formula & case & theory & remark & out-of-plane IR intensity per cell [km/mol] \\
\hline
a-SiO2 terminated by OH at an areal density of 4.1 nm⁻² & band of the wag of CH2 bonded to C and N (mixed with the umbrella of CH3 bonded to C; 2 modes per cell) at the reacting site after the step O-H* + SiMe3(NEt2) → O-SiMe2(NEt2)* + CH4, 1.5 nm² cell & DFT (PBEsol) & not checked against measurements; one small patch, and a learned potential made the glass; the product may have lower forms & 9.1 \\
otherwise H-passivated (110) surface of Si & band of the Si-H stretch of SiH bonded to two Cl and Si (one mode per cell) at the reacting site after the step SiH2Cl2(g) → SiHCl2* + H* (at two bonded surface atoms (bare Si and bare Si)), 1.3 nm² cell & rev-vdW-DF2 & not checked against measurements; the product may have lower forms & 0.1 \\